CHC(O)O* → CO₂* + CH* on Ru(101̄1) was studied in rev-vdW-DF2 (remark: this method missed its lab check), where its transition-state energy relative to the adsorbed reactant equals 0.58 eV.
the reaction RhO(hfac)* → Rh(hfac)* + O* on Rh(111) (hfac: hexafluoroacetylacetonate) was studied in r2SCAN+rVV10//rev-vdW-DF2 (remark: the same calculation in rev-vdW-DF2 missed its lab check; the slab's lower magnetic state isn't used), where its transition-state energy relative to the adsorbed reactant equals 0.55 eV.
Within RPBE//rev-vdW-DF2, MoOCl* dissociation to MoO* + Cl* at the (110) surface of molybdenum is found to have a transition-state energy relative to the adsorbed reactant of 0.45 eV.
CH₃CO* dissociation to CH₂CO* + H* at the (111) surface of iridium was studied in rev-vdW-DF2 (remark: this method missed its lab check), where its transition-state energy relative to the adsorbed reactant equals 0.95 eV.
the surface dissociation step SiClI₃* + * → SiI₃* + Cl* on Ni/Si-terminated NiSi(111) was studied in r2SCAN+rVV10//rev-vdW-DF2 (remark: the same calculation in rev-vdW-DF2 missed its lab check; the path may rise further; a lower path, on which other bonds change too, may exist; only an estimate, as no saddle converged), where its transition-state energy relative to the adsorbed reactant equals 0.43 eV and its E_a,app (from the gas-phase reactant) equals -0.38 eV.
TiBr₄_ad → TiBr₃_ad + Br_ad on TiSi₂(021) (C49 phase, Si termination, axes b > c > a) was studied in optB88-vdW//rev-vdW-DF2 (remark: the same calculation in rev-vdW-DF2 missed its lab check; DFT didn't follow the whole path), where its transition-state energy relative to the adsorbed reactant equals 0.07 eV and its E_a,app (from the gas-phase reactant) equals -0.60 eV.
Within optB88-vdW//rev-vdW-DF2, the reaction MoH2Cp2* → MoHCp2* + H* on Si-terminated tetragonal MoSi2(112) (remark: the same calculation in rev-vdW-DF2 missed its lab check) is found to have a transition-state energy relative to the adsorbed reactant of 0.42 eV and an E_a,app (from the gas-phase reactant) of -0.99 eV.
the reaction Al(CH3CH(CH2)CH3)2(Cp)* → Al(CH3CH(CH2)CH3)2* + (Cp)* on Al-terminated Al3Ta(110) was studied in RPBE//rev-vdW-DF2 (remark: the barrier may be too low, as DFT didn't follow the whole path; the reactant is unbound in this method, so this means little), where its transition-state energy relative to the adsorbed reactant equals 0.06 eV.
Within rev-vdW-DF2, the reaction CH3CH(CH2)NCHCNC(CH2)CH2* → CH3CH(CH2)NCHCNCCH2* + CH2* on Ni-terminated δ-Ni2Si(100) (axes b < a < c) (remark: this method missed its lab check) is found to have a transition-state energy relative to the adsorbed reactant of 1.32 eV.
CH₃NH(a) → CH₃(a) + NH(a) at the Si-terminated NiSi₂(111) surface was studied in rev-vdW-DF2 (remark: this method missed its lab check), where its transition-state energy relative to the adsorbed reactant equals 2.58 eV.
Within r2SCAN+rVV10//rev-vdW-DF2, the decomposition of adsorbed H₂O to adsorbed OH and adsorbed H on silicon-terminated CoSi₂(111) with 16.1 preadsorbed silicon atoms per square nanometer (A = 1.12 nm²) (remark: the same calculation in rev-vdW-DF2 missed its lab check on clean surfaces' barriers) is found to have a transition-state energy relative to the adsorbed reactant of 0.13 eV, a reverse activation barrier from the separately adsorbed products of 1.68 eV and an E_a,app (from the gas-phase reactant) of -0.06 eV.
Within rev-vdW-DF2, the reaction Mo(NH2)I* → Mo(NH2)* + I* on Mo/N-terminated β-Mo2N(001) (remark: this method missed its lab check; the program warned about an electronic state) is found to have a transition-state energy relative to the adsorbed reactant of 0.28 eV.
the reaction Ti(CH3CH(CH3)O)2(NH2)* → Ti(CH3CH(CH3)OH)(CH3CH(CH3)O)(NH)* on N/Ti-terminated TiN(100) was studied in r2SCAN+rVV10//rev-vdW-DF2 (remark: the same calculation in rev-vdW-DF2 missed its lab check), where its transition-state energy relative to the adsorbed reactant equals 1.88 eV.
Within RPBE//rev-vdW-DF2, the reaction Mo(CH3C(CH2)(CH3)N)((CH3)3CN)(N(CH3)2)2* → Mo((CH3)3CN)(N(CH3)2)2* + CH3C(CH2)(CH3)N* on Si-terminated Mo3Si(110) is found to have a transition-state energy relative to the adsorbed reactant of 1.35 eV.